r2SCAN gives the (213) surface of AgAlCl4 (I-4) (remark: perhaps lowered by a distortion) a surface energy of 0.12 J/m².
phonons at Γ and the response to a field (r²SCAN+rVV10) gives MgHgZn2Se4 (I-42m) a static permittivity, as AMSET was given it of 10.7 and a polar phonon's effective energy of 21 meV.
r²SCAN+rVV10 gives the (021) facet of strontium zinc fluoride (SrZnF4) (Cmc2_1) a surface energy of 0.72 J/m².
r²SCAN+rVV10 predicts that Ag2HgSiSe3S (Cm) has a density of 6.11 g/cm³, an energy above competing phases of 42 meV/atom and a cohesive energy of 3.20 eV/atom.
r2SCAN gives scandium indium oxide (Sc4In2O) (I4/mmm) a shear modulus of 44 GPa and a Young's modulus of 111 GPa.
r²SCAN+U predicts that manganese niobium chloride (MnNbCl6) (R-3) has an energy of formation of -1.50 eV per atom.
PBEsol predicts that SrGa2 (strontium digallide) (P6/mmm) has a resistivity at 300 K of a square wire 8 nm wide of 41.6 μΩ cm.
r²SCAN+rVV10 gives the Cs-Tl-Bi compound Cs3Tl7Bi4 (C2/m) a density of 8.65 g/cm³, an energy above competing phases of 16 meV/atom, a cohesive energy of 2.33 eV/atom and a states at Fermi level of 0.31 per eV per atom.
HSE06 predicts that cubic magnesium germanide has an electronic permittivity of 13.51, a lowest optical vibration at Γ of 218 cm⁻¹ and a highest vibration at Γ, with the longitudinal shift of 270 cm⁻¹. Measurements on Mg2Ge (Fm-3m) find an electronic permittivity of 13.9.
HSE06 gives Na5P3O10·6H2O (P-1) a calculated least direct gap of 6.45 eV.
Boltzmann equation in r²SCAN+rVV10 gives silver zinc aluminum selenide (AgZn2AlSe4) (I-4) (temperature: 300) a mean lattice thermal conductivity at 300 K by the Boltzmann equation in r2SCAN of 2.68 W/(m K), a lattice thermal conductivity in its worst direction at 300 K by the Boltzmann equation in r2SCAN of 2.45 W/(m K), a ratio of the best direction's lattice thermal conductivity to the worst's at 300 K by the Boltzmann equation in r2SCAN of 1.14 and a mean width of the phonons, as a share of their frequency, in r2SCAN with dispersion forces at 300 K of 1.9 %.
Boltzmann equation in the hybrid HSE06 gives copper scandium oxide (Cu3ScO6) (Cmmm) (remark: without scattering by spins, k-mesh untested) a ratio of the best direction's lattice thermal conductivity to the worst's at 300 K by the Boltzmann equation in HSE06 of 1.14, a lattice thermal conductivity in its worst direction at 300 K by the Boltzmann equation in HSE06 of 9.89 W/(m K) and a mean lattice thermal conductivity at 300 K by the Boltzmann equation in HSE06 of 10.69 W/(m K).
phonons at Γ and the response to a field (r²SCAN) predicts that Sc2TeSe2 (Immm) has a static permittivity, as AMSET was given it of 20.8 and a polar phonon's effective energy of 33 meV.
HSE06 gives Lu2Mo3O12 (Pbcn) a calculated band gap of 5.61 eV.
a learned potential, harmonic, on a structure that the potential relaxed and DFT didn't predicts that Zn2Ge3O8 (P4_332) has a lowest optical phonon at Γ (negative if imaginary) by a learned potential of 119 cm⁻¹, a highest phonon at Γ without the LO shift by a learned potential of 804 cm⁻¹, a lowest phonon among the waves that double the cell (negative if imaginary) by a learned potential of 71 cm⁻¹, a most imaginary phonon (negative, or 0 if there is none) by a learned potential of 0 cm⁻¹, a top of the phonon spectrum by a learned potential of 825 cm⁻¹ and a mean phonon frequency by a learned potential of 424 cm⁻¹.
rev-vdW-DF2 gives yttrium titanium nitride (Y3Ti2N4) (P-3m1) a density of 5.62 g/cm³, an energy above competing phases of 191 meV/atom and a states at Fermi level of 0.54 per eV per atom.
HSE06 predicts that Sr2CuGaO3S (P4/nmm) has a net moment of 0.00 μB per atom.
r2SCAN predicts that Ti2Si (I4/mmm) has a volume of 15.4 Å³ per atom.
r2SCAN gives K3AlF6 (Fm-3m) an electronic permittivity by r2SCAN of 1.92.
HSE06 predicts that Na3LiTh2S6 (C2/m) has a calculated least direct gap of 3.78 eV, a density of 4.26 g/cm³ and an energy above competing phases of 16 meV/atom.
r2SCAN gives the (100) facet of A15 V3Ni a surface energy of 2.88 J/m².
r2SCAN predicts that ZrB12 (zirconium dodecaboride) (Fm-3m) has an energy of formation of -0.23 eV per atom.
HSE06 predicts that yttrium titanium oxide (YTi2O5) (Pmn2_1) has a free path beyond which half of the heat is carried at 300 K by the Boltzmann equation in HSE06 of 13.0 nm, a share of the heat-carrying phonons' scattering that is by four-phonon collisions at 300 K by the Boltzmann equation in HSE06 of 4.9 % and a share of the lattice thermal conductivity in HSE06 at 300 K that is left in grains of 50 nm of 73.2 %.
r²SCAN+rVV10 predicts that Na3PO4 (Pmn21) has a bulk modulus of 58 GPa.